First-principles data

crystal; case; theory; remark; energy relative to AbBcBbA BaAcAaB stacking [meV per unit cell]
bilayer of MoSiGeN4 (N-Si-N-Mo-N-Ge-N from the bottom) on WSi2N4 in AbBcBbA CbBaBbC stacking; sites labeled bottom to top, uppercase for anions and lowercase for cations, strained to the same lattice parameter; HSE06-D3(BJ) on r²SCAN+rVV10 geometries; "not checked against measurements; sensitive to the layer spacing, which this method didn't relax"; 65.91